DFT results

* Si(100)-(2×1) with every dimer capped by one OH and one H, the OH groups aligned on one side of the row, C atom (in C4F5; bonded to 2 F and C; 1.9 Å above the adsorbate-free surface's top heavy atom) of reacted hexafluorobutadiene (split into C4F5 (on Si) and F (on Si)), surface concentration Γ = 0.85 nm⁻²: r²SCAN on r²SCAN+rVV10 geometries (remark: other products may be lower) Bader effective charge of carbon in the ground state 1.04 e
* α-cristobalite SiO2(101) slab with single (Q3) silanols at a coverage of 4.9 nm⁻², C atom (in C7H13N2Zr; bonded to H, 2 C and Zr; one of 5 alike) of the adsorbed product of the step O-Zr(C5H5)(NMe2)2* + NH3 → O-Zr(C5H5)(NH2)(NMe2)* + HNMe2 (earlier: ZrCp(NMe2)3 binds at O-H and loses NMe2 as HNMe2), surface concentration Γ = 0.61 nm⁻²: r²SCAN on r²SCAN+rVV10 geometries (remark: the product may have lower forms) Bader effective charge of carbon in the ground state -0.24 e, Q_Bader of C (final state, incl. core-hole charge) -1.29 e, Bader electrons gained by the adsorbate upon core-hole creation (overestimates the charge transfer) 0.10, max–min spread in initial-state C 1s chemical shifts among like atoms 0.19 eV